Calculated properties

one Pb atom on free-standing monolayer 1T-PtSe2 with two Se vacancies, one in each face and as close as they can be (where it lands) was studied in r²SCAN+rVV10 (remark: this method missed its lab check), where its perpendicular distance from the mid-plane of the sheet equals 1.98 Å. Within r²SCAN+rVV10, single Mg atom on freestanding 1H-MoTe$_2$ monolayer with an Te divacancy formed by removing the top and bottom Te atoms of one column (at the lowest-energy site) (remark: at its deepest site the atom has taken the place of one Mo, which it pushed off) is found to have a perpendicular distance from the mid-plane of the sheet of 0.00 Å, a net atomic charge of Mg from Bader analysis of 1.47 e, a Hirshfeld spin population of Mg, N↑ − N↓ of 0.00 Bohr magnetons, a total magnetic moment of 0.0 Bohr magnetons and a shortest Mg-Mo distance of 2.72 Å.